BaLa in P4/nmm by r2SCAN => ε′(633 nm) -7.2, imaginary relative permittivity (2nk) at 633 nm 14